First-principles data

Formula & Space group & Theory & Average volume per atom [Å3/atom] \\
\hline
Hf$_{2}$SnS$_{6}$ (hafnium tin sulfide) & No. 12 & rev-vdW-DF2 & 23 \\
ordered GaAs$_{0.8}$Sb$_{0.2}$ & No. 160 & DFT-PBEsol & 24 \\